Computed values

r²SCAN run on SrCaMgSe3 (C2/c) finished: hole conductivity effective mass (directional harmonic mean) = 0.451 m₀, highest zone-center phonon frequency of the computed cell = 248.8 cm-1
rVV10 run on GaAl₃N₃Sb (No. 156) finished: cell volume per atom = 15.0 Å³/atom